Calculated properties

With HSE06, we obtain for Ca$_3$Si$_2$C$_2$ (Cmcm) a volume of 20.5 Å³/atom.